NbSiC2 in No. 160 (+4.5% shear strain between [1-100] and [11-20]) was studied in PET-OMAD-S (machine-learned potential), where its strain energy per atom equals 8.451 meV atom⁻¹ and its shearing stress equals 5.337 GPa.
the copper indium gallium selenide Cu2InGaSe4 in No. 121 (+1.5% uniaxial strain along [001]) was studied in SevenNet-l3i5 (machine-learned potential), where its strain energy per atom equals 0.612 meV atom⁻¹ and its uniaxial stress (tension positive) equals 0.565 GPa.
Within PBE, SnSiO4 in C2 (+3% biaxial strain in the (100) plane) is found to have a strain energy per atom of 4.877 meV atom⁻¹ and a mean biaxial stress (tension positive) of 1.591 GPa.
MgO in Fm-3m (+3% biaxial strain in the (111) plane, other dimensions held) was studied in PBEsol, where its strain energy per atom equals 19.74 meV atom⁻¹ and its mean biaxial stress (tension positive) equals 10.98 GPa.
Within PET-MAD-S 1.6 (machine-learned potential), α-CaGe2 (+2% biaxial strain in the (0001) plane) is found to have a strain energy per atom of 6.851 meV atom⁻¹ and a mean biaxial stress (tension positive) of 2.296 GPa.
Within PBE, vacancy-ordered double perovskite SnCs2I6 (+0.5% biaxial strain in the (110) plane) is found to have a strain energy per atom of 0.100 meV atom⁻¹ and a mean biaxial stress (tension positive) of 0.066 GPa.
Within PBEsol, MAX-phase GaMo2C (-1.2% biaxial strain in the (0001) plane) (remark: doubtful) is found to have a strain energy per atom of 2.495 meV atom⁻¹.
An atomically thin sheet of SnHfSeS3 (+0.8% uniaxial strain in its plane, at right angles to a shortest lattice vector) was studied in PET-OMat-S (machine-learned potential), where its strain energy per atom equals 0.451 meV atom⁻¹ and its uniaxial stress (tension positive) equals 0.440 N/m.
Within r2SCAN, Ta2AsP in No. 44 (+3% uniaxial strain along [010]) is found to have a strain energy per atom of 10.21 meV atom⁻¹ and a uniaxial stress (tension positive) of 6.701 GPa.
Within r2SCAN, Al2NP in No. 156 (-2.25% biaxial strain in the (10-10) plane) is found to have a strain energy per atom of 12.89 meV atom⁻¹ and a mean biaxial stress (tension positive) of -6.202 GPa.
Within MACE-MPA-0 (machine-learned potential), tetragonal Ni2BaAs2 (-1.2% uniaxial strain along [110]) is found to have a strain energy per atom of 0.389 meV atom⁻¹ and a uniaxial stress (tension positive) of -0.516 GPa.
Within MACE-MPA-0 (machine-learned potential), the indium gallium aluminum oxide InGa2AlO6 in No. 146 (-1.5% biaxial strain in the (0001) plane) is found to have a strain energy per atom of 6.005 meV atom⁻¹ and a mean biaxial stress (tension positive) of -6.295 GPa.
Within PET-OMat-S (machine-learned potential), the titanium telluride Ti2Te3 in No. 163 (+1.6% uniaxial strain along [0001], other dimensions held) is found to have a strain energy per atom of 1.320 meV atom⁻¹ and a uniaxial stress (tension positive) of 1.081 GPa.
Within PBEsol, Sn4S5Se3 in No. 8 (-1.6% biaxial strain in the (001) plane) is found to have a strain energy per atom of 4.041 meV atom⁻¹ and a mean biaxial stress (tension positive) of -1.659 GPa.
the zirconium molybdenum aluminum nitride Zr3Mo2AlN6 in No. 156 (-3% uniaxial strain along [0001]) was studied in PBEsol (remark: doubtful), where its strain energy per atom equals 17.27 meV atom⁻¹.
Within SevenNet-l3i5 (machine-learned potential), B2 RuAl (-2% uniaxial strain along [111]) is found to have a strain energy per atom of 2.750 meV atom⁻¹ and a uniaxial stress (tension positive) of -3.434 GPa.